DFT (r2SCAN) gives Co3 Te8 in R-3 a calculated band gap with SOC of 0.00 eV.

r2SCAN+U gives Ba2 Fe1 H1 O14 P4 in P1 a magnetization M of 0.23 μ_B/atom.

DFT (r2SCAN) predicts that Ru2Rh2Pt in P-3m1 has a Vzz(Ru) of -0.43 ×10²¹ V/m², an EFG asymmetry parameter η at the Ru site of 0.00, a magnitude of CQ(Ru) of 4.74 MHz, a Ru NQR frequency ν_NQR (highest line) of 1.42 MHz, a Vzz(Rh) of 2.42 ×10²¹ V/m² and an EFG asymmetry parameter η at the Rh site of 0.00.

hybrid DFT (HSE06) predicts that Ag2 Ba1 Se4 Te1 in I222 has a calculated VBM–CBM gap of 0.25 eV.

DFT (r2SCAN) predicts that Na3Np2MoN6 in C2/m has an E_above_hull of 50 meV per atom, an atomization energy per atom of 4.77 eV/atom, a crystallographic density Dx of 7.47 g/cm3 and a formation energy with SOC of -0.944 eV/atom.

DFT (r2SCAN) gives Ca5 N5 Nb1 in Cm a 44 component of the elastic stiffness tensor in Voigt notation of 38.0 GPa, a 55 component of the elastic stiffness tensor in Voigt notation of 27.2 GPa, a 66 component of the elastic stiffness tensor in Voigt notation of 51.9 GPa, a 15 component of the elastic stiffness tensor in Voigt notation of 6.1 GPa, a 25 component of the elastic stiffness tensor in Voigt notation of 4.1 GPa and a 35 component of the elastic stiffness tensor in Voigt notation of 2.4 GPa.

r2SCAN+U gives Ce1 Cr4 Mn3 O12 in Im-3 an electron effective mass m* of 3.90 m_0.

DFT (r2SCAN) predicts that ordered K0.5Na0.5PaO3 in R3 has an electron effective mass m* of 11.00 m_0.